Simulation summary

Q: What does r2SCANh give for Zn$_{23}$CuO$_{24}$ in C2/m, No. 12?
A: The calculated VBM–CBM gap is 2.16 eV.

Q: What does HSE06 hybrid DFT give for Hf$_{2}$ThO$_{6}$ in Pbcn, No. 60?
A: The calculated VBM–CBM gap is 6.56 eV.

Q: What does GW (G₀W₀@r2SCAN) give for GaNaSe$_{2}$ in I4/mcm, No. 140 (start: r²SCAN)?
A: The calculated VBM–CBM gap is 3.17 eV.

Task: estimate the r2SCAN meta-GGA result for SrLaZnSbO6 in P21.
Answer: calculated VBM–CBM gap 3.30 eV

Task: estimate the r2SCAN meta-GGA result for NiSbO4 in Cmmm.
Answer: calculated VBM–CBM gap 0.00 eV

Q: What does r2SCAN meta-GGA give for CoPO$_{4}$ in Cmcm, No. 63 (no spin)?
A: The calculated VBM–CBM gap is 0.76 eV.

Q: What does r2SCAN meta-GGA give for VTiC$_{2}$ in Fd$\bar{3}$m, No. 227?
A: The calculated VBM–CBM gap is 0.00 eV.

Task: estimate the DD-RSH-CAM with spin-orbit coupling result for ScSBr in Pmmn.
Answer: calculated VBM–CBM gap 3.86 eV

Task: estimate the HSEsol result for SnZn$_{16}$Cd$_{7}$Mg$_{8}$Te$_{32}$ in P$\bar{4}$2m, No. 111.
Answer: calculated VBM–CBM gap 1.13 eV

Q: What does HSE06 hybrid DFT give for Cd2CoTeO6 in P21/c?
A: The calculated VBM–CBM gap is 2.16 eV.

Task: estimate the r2SCAN0 result for Cs3AsO3 in R-3c.
Answer: calculated VBM–CBM gap 4.15 eV

Task: estimate the r2SCAN meta-GGA result for ordered Sr$_{0.25}$Ca$_{0.75}$Zr$_{4}$C$_{3}$N$_{2}$ in R$\bar{3}$m, No. 166.
Answer: calculated VBM–CBM gap 0.00 eV

Q: What does HSE06 hybrid DFT give for Ga$_{3}$ZnON$_{3}$ in P1, No. 1?
A: The calculated VBM–CBM gap is 2.61 eV.

Q: What does r2SCAN+rVV10 give for MgLi$_{4}$SiTe$_{4}$I$_{2}$ in C222, No. 21?
A: The calculated VBM–CBM gap is 1.75 eV.

Q: What does r2SCAN+U+rVV10 give for CoNiNaO$_{4}$ in P2/m, No. 10 (no spin)?
A: The calculated VBM–CBM gap is 0.95 eV.

Q: What does HSE06 hybrid DFT give for Ga$_{2}$S$_{3}$ in P$\bar{3}$1m, No. 162?
A: The calculated VBM–CBM gap is 2.18 eV.
In experiments on Ga2S3 (α, monoclinic, Cc), the optical gap is 3.44 eV.

Q: What does DFT (PBEsol) give for GaNiLa in P4/nmm, No. 129?
A: The calculated VBM–CBM gap is 0.00 eV.

Q: What does HSE06 hybrid DFT give for MgK$_{6}$I$_{8}$ in Fm$\bar{3}$m, No. 225?
A: The calculated VBM–CBM gap is 4.60 eV.

Q: What does HSE06 hybrid DFT give for ThHfO4 in P2/c?
A: The calculated VBM–CBM gap is 6.33 eV.

Task: estimate the HSE06 hybrid DFT result for Ta$_{2}$Ti$_{4}$O$_{13}$ in C2/m, No. 12.
Answer: calculated VBM–CBM gap 4.03 eV

Task: estimate the QSGW result for Al$_{3}$Hg$_{2}$Cu$_{3}$Te$_{8}$ in P$\bar{4}$, No. 81.
Answer: calculated VBM–CBM gap 1.71 eV

Task: estimate the DD-RSH-CAM result for NaLiAl2O4 in P2/m.
Answer: calculated VBM–CBM gap 9.77 eV

Q: What does HSE06 hybrid DFT give for TaCu$_{3}$Te$_{2}$Se$_{2}$ in F$\bar{4}$3m, No. 216?
A: The calculated VBM–CBM gap is 1.99 eV.

Q: What does r2SCAN meta-GGA give for Ir$_{7}$Ti$_{9}$N$_{2}$ in Pm$\bar{3}$m, No. 221?
A: The calculated VBM–CBM gap is 0.00 eV.